Relaxed structures from a DFT study of Nb on Al's site in Al7BN8 (Cm)

They can include metastable forms and reference structures, such as a clean host or a free molecule. Learned potentials proposed many of the starting structures, and made any amorphous part.

A periodic cell (Al41B6N48Nb, charge -4, net moment 2 μB), relaxed in DD-RSH-CAM with forces of up to 0.22 eV/Å left:
96
Lattice="9.7657 0 0.0055 4.8829 -9.1373 0.0027 -0.0177 0 -10.5579" pbc="T T T"
Al 14.621 -9.124 -10.544
Al 5.01 -6.098 -10.545
Al 4.872 -3.06 -10.542
N 7.982 -3.07 -10.483
Al 9.851 -3.032 -10.518
Al 5.008 -0.053 -10.55
N 10.292 -7.611 -9.654
Al 12.234 -7.585 -9.693
Al 2.499 -4.599 -9.697
N 5.42 -7.64 -9.638
N 5.485 -4.551 -9.63
N 10.394 -4.556 -9.641
N 5.489 -1.565 -9.602
Al 7.366 -1.582 -9.588
Al 2.468 -1.505 -9.618
N 10.354 -1.49 -9.612
Nb 7.648 -7.475 -9.541
Al 7.408 -4.654 -9.549
Al 4.966 -7.587 -7.861
N 12.784 -7.483 -7.858
N 3.043 -4.684 -7.865
Al 9.751 -4.583 -7.882
Al 9.785 -7.58 -7.814
Al 4.968 -4.574 -7.85
N 7.914 -1.573 -7.753
Al 4.931 -1.494 -7.829
Al 9.827 -1.53 -7.825
N 3.022 -1.447 -7.769
N 7.87 -4.217 -7.681
N 7.931 -7.906 -7.484
Al 7.418 -6.063 -7.12
B 12.229 -6.078 -7.064
N 10.428 -9.119 -6.975
N 5.544 -6.08 -6.974
N 10.59 -6.069 -7.034
Al 2.49 -3.102 -6.966
N 10.414 -3.063 -6.991
N 5.673 -3.003 -6.983
B 7.346 -2.967 -6.951
N 0.798 -0.016 -6.975
Al 12.263 -9.068 -6.946
B 2.455 -0.029 -6.892
N 12.729 -6.086 -5.613
N 7.866 -2.971 -5.359
Al 9.766 -9.122 -5.252
N 8.024 -6.061 -5.303
Al 9.909 -6.077 -5.267
Al 9.768 -3.053 -5.266
N 2.98 -0.072 -5.313
Al 4.99 -9.132 -5.231
N 12.882 -9.07 -5.201
Al 4.833 -6.085 -5.25
N 3.111 -3.104 -5.224
Al 4.983 -3.033 -5.243
N 5.516 -7.598 -4.366
Al 7.392 -7.571 -4.403
N 10.393 -7.619 -4.356
N 5.502 -4.564 -4.371
Al 7.374 -4.57 -4.419
N 10.403 -4.544 -4.355
Al 12.323 -7.479 -4.266
Al 2.558 -4.693 -4.279
Al 2.478 -1.61 -4.328
N 10.359 -1.552 -4.333
N 5.488 -1.491 -4.334
Al 7.372 -1.443 -4.322
Al 4.874 -7.571 -2.601
Al 9.867 -7.601 -2.575
N 7.943 -7.487 -2.569
N 7.935 -4.656 -2.612
Al 4.867 -4.596 -2.602
Al 9.865 -4.57 -2.583
Al 4.932 -1.555 -2.559
Al 9.814 -1.497 -2.552
N 3.02 -1.608 -2.513
N 7.909 -1.46 -2.482
N 12.755 -7.965 -2.4
N 2.986 -4.221 -2.409
Al 12.342 -6.09 -1.897
N 5.725 -6.076 -1.752
B 7.361 -6.018 -1.793
N 5.526 -9.106 -1.72
Al 7.366 -9.103 -1.729
N 10.47 -6.085 -1.735
N 5.532 -3.073 -1.71
Al 7.375 -3.102 -1.673
B 2.462 -2.984 -1.685
N 10.555 -3.005 -1.703
B 7.341 -0.071 -1.689
N 5.689 -0.042 -1.727
N 7.929 -5.901 -0.393
N 12.89 -6.094 -0.052
N 2.991 -3.017 -0.083
N 7.844 -0.056 -0.073
Al 9.77 -6.029 -0.018
N 3.171 -0.116 -0.043

A periodic cell (Al41B6N48Nb), relaxed in DD-RSH-CAM with forces of up to 0.22 eV/Å left:
96
Lattice="9.7657 0 0.0055 4.8829 -9.1373 0.0027 -0.0177 0 -10.5579" pbc="T T T"
Al 4.862 -9.134 -10.552
Al 4.893 -3.05 -10.551
Al 9.739 -6.064 -10.541
N 12.877 -6.091 -10.528
N 8.022 -3.052 -10.526
Al 9.895 -3.035 -10.531
N 5.453 -7.593 -9.608
Nb 7.449 -7.572 -9.567
N 10.328 -7.598 -9.631
Al 12.238 -7.577 -9.63
Al 2.484 -4.6 -9.637
Al 7.421 -4.569 -9.612
N 10.371 -4.577 -9.626
N 5.515 -4.545 -9.632
N 5.515 -1.562 -9.626
Al 7.389 -1.569 -9.627
Al 2.508 -1.514 -9.647
N 10.391 -1.478 -9.631
Al 4.973 -4.576 -7.854
Al 4.96 -1.512 -7.851
Al 4.924 -7.598 -7.803
Al 9.834 -7.606 -7.825
N 12.787 -7.484 -7.785
N 3.043 -4.712 -7.795
Al 9.817 -4.557 -7.85
N 7.929 -1.626 -7.792
Al 9.842 -1.539 -7.844
N 3.04 -1.432 -7.796
N 7.908 -4.339 -7.744
N 7.914 -7.877 -7.614
N 10.425 -9.134 -6.985
N 5.569 -6.09 -6.997
Al 7.427 -6.069 -7.026
N 10.593 -6.08 -7
B 12.222 -6.082 -6.987
Al 2.502 -3.067 -6.977
N 10.431 -3.051 -6.986
N 5.704 -3.035 -7.007
B 7.35 -3.031 -6.988
N 0.81 -0.017 -6.996
Al 7.378 -0.002 -6.969
B 2.452 -0.055 -6.942
N 12.757 -6.093 -5.4
N 7.868 -3.025 -5.389
N 2.976 -0.047 -5.366
Al 4.896 -6.088 -5.281
N 8.021 -6.086 -5.275
N 3.136 -3.057 -5.252
Al 5.014 -3.041 -5.259
Al 9.764 -3.047 -5.271
Al 4.877 -0.006 -5.272
N 12.899 -9.135 -5.243
Al 9.895 -6.088 -5.248
Al 0.126 -0.012 -5.244
N 5.501 -7.593 -4.366
Al 7.383 -7.59 -4.397
N 10.384 -7.637 -4.358
Al 12.264 -7.645 -4.365
N 5.498 -4.589 -4.367
Al 7.379 -4.59 -4.397
Al 2.5 -4.543 -4.368
N 10.388 -4.545 -4.352
Al 2.493 -1.581 -4.351
N 5.502 -1.5 -4.352
Al 7.382 -1.487 -4.356
N 10.379 -1.555 -4.337
Al 4.969 -7.624 -2.588
Al 9.846 -7.598 -2.581
N 7.926 -7.498 -2.561
N 7.921 -4.68 -2.571
Al 9.843 -4.581 -2.579
Al 4.961 -4.547 -2.593
Al 4.971 -1.54 -2.579
Al 9.852 -1.51 -2.562
N 12.817 -7.743 -2.516
N 3.044 -4.441 -2.518
N 3.048 -1.67 -2.513
N 7.936 -1.385 -2.506
N 5.695 -6.083 -1.761
B 7.341 -6.065 -1.796
N 5.74 0.001 -1.758
N 5.565 -9.126 -1.698
N 10.43 -6.091 -1.705
Al 12.268 -6.093 -1.701
B 2.469 -3.054 -1.72
Al 7.399 -3.052 -1.696
N 5.559 -3.047 -1.712
N 10.603 -3.046 -1.726
Al 2.523 -0.007 -1.732
B 7.357 -0.002 -1.741
N 7.858 -6.02 -0.312
N 12.75 -9.131 -0.107
N 3.003 -3.059 -0.12
Al 4.999 -6.046 0.001
N 3.25 -0.048 -0.02
Al 5.112 -0.029 0.001

A periodic cell (Al41B6N48Nb, charge -3, net moment 3 μB), relaxed in DD-RSH-CAM with forces of up to 0.16 eV/Å left:
96
Lattice="9.7657 0 0.0055 4.8829 -9.1373 0.0027 -0.0177 0 -10.5579" pbc="T T T"
Al 5.008 -6.082 -10.543
N 12.862 -6.089 -10.525
Al 9.701 -6.05 -10.536
Al 9.85 -3.057 -10.538
Al 4.869 -3.043 -10.547
N 7.985 -3.049 -10.509
N 5.375 -7.63 -9.661
Al 2.462 -1.486 -9.732
N 10.344 -1.503 -9.673
N 10.3 -7.619 -9.621
Al 12.225 -7.579 -9.633
Al 2.475 -4.603 -9.633
Al 7.385 -4.641 -9.576
N 10.377 -4.567 -9.627
N 5.464 -4.532 -9.635
Al 7.358 -1.557 -9.642
N 5.491 -1.544 -9.622
Nb 7.601 -7.508 -9.472
Al 4.944 -7.576 -7.891
Al 4.975 -4.562 -7.852
Al 9.722 -4.616 -7.877
Al 9.785 -1.564 -7.896
N 2.995 -1.45 -7.881
Al 9.771 -7.581 -7.781
N 12.777 -7.457 -7.779
N 3.041 -4.693 -7.791
N 7.891 -1.564 -7.804
Al 4.928 -1.463 -7.848
N 7.846 -4.22 -7.707
B 2.316 -0.062 -7.47
N 7.942 -7.98 -7.373
Al 7.425 -6.091 -7.13
N 0.789 -0.044 -7.091
Al 12.247 -9.094 -6.954
N 5.542 -6.082 -7
N 10.624 -6.068 -6.979
B 12.224 -6.072 -6.989
Al 2.465 -3.058 -6.992
N 10.395 -3.067 -7.022
N 5.659 -2.988 -7.005
B 7.326 -2.97 -6.995
N 10.412 -9.121 -6.93
N 12.78 -6.07 -5.391
N 7.868 -2.97 -5.399
Al 5.083 -9.131 -5.279
Al 4.91 -6.069 -5.295
Al 9.896 -6.069 -5.25
N 8.026 -6.042 -5.303
N 3.122 -3.03 -5.265
Al 5.004 -3.004 -5.258
Al 9.758 -3.038 -5.298
Al 9.75 -9.118 -5.175
N 12.945 -9.109 -5.246
N 3.118 -0.015 -4.765
N 5.507 -7.565 -4.377
Al 12.297 -7.619 -4.362
N 5.496 -4.559 -4.379
Al 2.508 -4.531 -4.373
Al 7.381 -4.546 -4.44
N 10.399 -4.521 -4.361
N 10.369 -1.556 -4.356
N 10.439 -7.584 -4.338
Al 7.406 -7.523 -4.338
Al 2.493 -1.594 -4.267
N 5.553 -1.508 -4.328
Al 7.409 -1.459 -4.348
Al 4.974 -7.603 -2.594
Al 9.831 -7.568 -2.581
N 7.931 -4.586 -2.636
Al 9.834 -4.568 -2.587
Al 4.966 -4.538 -2.594
Al 4.94 -1.533 -2.579
Al 9.846 -1.507 -2.574
N 12.825 -7.733 -2.513
N 7.916 -7.373 -2.513
N 3.052 -4.466 -2.533
N 3.021 -1.766 -2.471
N 7.935 -1.37 -2.496
Al 7.405 -9.115 -1.789
N 10.605 -9.122 -1.76
N 5.683 -6.06 -1.768
B 7.376 -6.039 -1.769
N 5.559 -9.123 -1.748
B 12.232 -9.133 -1.728
N 10.44 -6.072 -1.706
Al 12.27 -6.089 -1.695
B 2.474 -3.047 -1.696
N 5.547 -3.032 -1.707
Al 7.388 -3.044 -1.688
N 10.583 -3.047 -1.726
N 7.899 -5.876 -0.383
N 12.732 -9.133 -0.132
N 2.984 -3.089 -0.125
N 3.209 -0.142 -0.143
Al 4.886 -9.118 -0.021
Al 5.026 -0.028 -0.012

A periodic cell (Al41B6N48Nb, charge -1, net moment 3 μB), relaxed in DD-RSH-CAM with forces of up to 0.18 eV/Å left:
96
Lattice="9.7657 0 0.0055 4.8829 -9.1373 0.0027 -0.0177 0 -10.5579" pbc="T T T"
Al 4.869 -9.132 -10.552
Al 4.874 -3.054 -10.551
Al 5.011 -6.105 -10.526
N 12.869 -6.1 -10.532
N 8.004 -3.046 -10.517
Al 9.875 -3.047 -10.527
Al 2.482 -1.529 -9.654
N 5.427 -7.65 -9.641
N 10.273 -7.596 -9.629
Al 12.233 -7.584 -9.636
Nb 7.645 -7.542 -9.565
Al 2.495 -4.609 -9.641
Al 7.373 -4.581 -9.611
N 10.384 -4.581 -9.625
N 5.476 -4.546 -9.634
N 5.51 -1.563 -9.627
Al 7.384 -1.564 -9.63
N 10.372 -1.503 -9.635
Al 4.968 -7.599 -7.867
Al 4.965 -4.584 -7.853
Al 9.819 -4.552 -7.853
Al 4.959 -1.517 -7.854
Al 9.859 -7.631 -7.78
N 12.782 -7.481 -7.786
N 3.04 -4.71 -7.793
N 7.939 -1.619 -7.792
Al 9.856 -1.525 -7.848
N 3.048 -1.428 -7.803
N 7.915 -4.334 -7.741
N 7.987 -7.837 -7.513
Al 12.282 -9.136 -6.964
N 5.539 -6.091 -6.985
Al 7.389 -6.079 -7.036
N 10.6 -6.078 -6.999
B 12.223 -6.085 -6.991
Al 2.505 -3.058 -6.984
N 5.706 -3.038 -7.007
B 7.356 -3.027 -6.989
N 10.434 -3.044 -6.989
N 0.831 0 -6.991
N 5.569 -0.025 -6.972
B 7.356 -9.131 -6.907
N 12.753 -6.095 -5.392
N 7.866 -3.017 -5.391
Al 4.887 -6.093 -5.277
N 8.009 -6.069 -5.267
Al 9.881 -6.085 -5.254
N 3.134 -3.058 -5.258
Al 5.012 -3.042 -5.26
Al 9.761 -3.044 -5.279
N 2.979 -0.049 -5.332
Al 4.877 -0.011 -5.266
N 12.907 -9.132 -5.236
Al 0.135 0 -5.246
N 5.504 -7.588 -4.356
Al 7.387 -7.576 -4.382
N 10.381 -7.637 -4.363
Al 12.263 -7.643 -4.361
N 5.49 -4.586 -4.362
Al 7.37 -4.58 -4.401
Al 2.501 -4.545 -4.372
N 10.389 -4.541 -4.363
Al 2.486 -1.589 -4.351
Al 7.381 -1.484 -4.353
N 10.371 -1.556 -4.344
N 5.502 -1.504 -4.347
Al 4.977 -7.62 -2.576
Al 9.84 -7.604 -2.584
Al 4.962 -4.55 -2.582
N 7.923 -4.65 -2.589
Al 9.841 -4.577 -2.593
Al 4.956 -1.543 -2.576
Al 9.84 -1.516 -2.568
N 12.819 -7.746 -2.517
N 7.932 -7.499 -2.549
N 3.046 -4.447 -2.526
N 3.036 -1.689 -2.531
N 7.926 -1.388 -2.506
B 7.356 -6.01 -1.761
N 5.726 -0.001 -1.752
N 5.708 -6.074 -1.747
N 10.452 -6.09 -1.742
Al 12.284 -6.095 -1.706
B 2.464 -3.059 -1.72
N 10.593 -3.053 -1.728
N 5.552 -3.044 -1.709
Al 7.392 -3.047 -1.687
N 0.664 -0.004 -1.721
Al 2.501 -0.02 -1.739
B 7.349 -0.006 -1.725
N 7.925 -5.904 -0.333
N 2.992 -3.078 -0.129
N 3.192 -0.141 -0.066
N 7.85 -0.001 -0.12
Al 9.78 -6.036 -0.033
Al 5.05 -0.046 -0.003

A periodic cell (Al41B6N48Nb, charge -1, net moment 3 μB), relaxed in HSE06 with forces of up to 0.20 eV/Å left:
96
Lattice="9.7657 0 0.0055 4.8829 -9.1373 0.0027 -0.0177 0 -10.5579" pbc="T T T"
Al 4.872 -9.133 -10.553
Al 4.875 -3.053 -10.551
Al 5.02 -6.105 -10.527
N 12.88 -6.102 -10.532
N 8.008 -3.049 -10.515
Al 9.877 -3.05 -10.525
Al 2.48 -1.527 -9.653
N 5.443 -7.652 -9.643
N 10.283 -7.597 -9.629
Al 12.239 -7.585 -9.635
Nb 7.663 -7.53 -9.559
Al 2.497 -4.614 -9.64
Al 7.372 -4.584 -9.606
N 10.386 -4.584 -9.622
N 5.474 -4.544 -9.633
N 5.508 -1.563 -9.625
Al 7.384 -1.565 -9.629
N 10.37 -1.502 -9.634
Al 4.973 -7.599 -7.868
Al 4.965 -4.582 -7.852
Al 9.817 -4.553 -7.853
Al 4.957 -1.515 -7.852
Al 9.857 -7.627 -7.783
N 12.787 -7.479 -7.785
N 3.04 -4.711 -7.79
N 7.936 -1.619 -7.79
Al 9.854 -1.526 -7.847
N 3.047 -1.43 -7.804
N 7.914 -4.331 -7.739
N 7.983 -7.844 -7.506
Al 12.28 -9.134 -6.963
N 5.537 -6.09 -6.986
Al 7.386 -6.078 -7.045
N 10.604 -6.076 -7
B 12.226 -6.087 -6.992
Al 2.503 -3.059 -6.984
N 5.707 -3.036 -7.008
B 7.356 -3.026 -6.99
N 10.432 -3.045 -6.989
N 0.83 -0.001 -6.992
N 5.567 -0.022 -6.974
B 7.354 -9.135 -6.903
N 12.751 -6.096 -5.393
N 7.862 -3.014 -5.393
Al 4.887 -6.093 -5.279
N 8.012 -6.068 -5.274
Al 9.883 -6.085 -5.255
N 3.138 -3.06 -5.259
Al 5.013 -3.04 -5.261
Al 9.759 -3.045 -5.28
N 2.975 -0.052 -5.331
Al 4.876 -0.01 -5.268
N 12.909 -9.132 -5.236
Al 0.135 -0.001 -5.246
N 5.502 -7.587 -4.356
Al 7.387 -7.572 -4.386
N 10.379 -7.638 -4.363
Al 12.261 -7.645 -4.361
N 5.487 -4.587 -4.363
Al 7.367 -4.581 -4.407
Al 2.499 -4.544 -4.371
N 10.387 -4.54 -4.361
Al 7.38 -1.481 -4.351
Al 2.482 -1.595 -4.349
N 10.367 -1.558 -4.343
N 5.499 -1.5 -4.346
Al 4.974 -7.621 -2.577
Al 9.84 -7.602 -2.584
N 7.931 -7.501 -2.552
N 7.921 -4.651 -2.592
Al 9.84 -4.578 -2.59
Al 4.96 -4.548 -2.583
Al 4.955 -1.542 -2.575
Al 9.839 -1.515 -2.566
N 12.817 -7.747 -2.516
N 3.044 -4.445 -2.523
N 3.035 -1.69 -2.527
N 7.924 -1.389 -2.502
N 5.707 -6.074 -1.751
B 7.354 -6.008 -1.769
N 5.728 0.001 -1.755
N 10.449 -6.091 -1.738
Al 12.282 -6.097 -1.702
B 2.464 -3.059 -1.72
N 10.594 -3.053 -1.727
N 5.549 -3.043 -1.71
Al 7.389 -3.05 -1.684
N 0.662 -0.003 -1.721
Al 2.498 -0.018 -1.738
B 7.35 -0.007 -1.725
N 7.92 -5.901 -0.343
N 2.99 -3.078 -0.13
N 3.195 -0.137 -0.065
N 7.851 -0.003 -0.124
Al 9.778 -6.039 -0.027
Al 5.057 -0.044 -0.002
